First-principles data

We ran PET-OMat-S (machine-learned potential) on LiNbO3-type GaFeO3 (R3c) (remark: not the ground state; doubtful: the cell and its end members may not have kept one structure) and found that its mixing energy relative to Fe$_2$O$_3$ and Ga$_2$O$_3$ in the R-3c structure is 0.009 meV/atom. When Ga3FeO6 (R3) is calculated with SCAN (remark: doubtful: it includes the strain energy of another functional's geometry), the mixing energy relative to Fe$_2$O$_3$ and Ga$_2$O$_3$ in the R-3c structure is -71.82 meV/atom.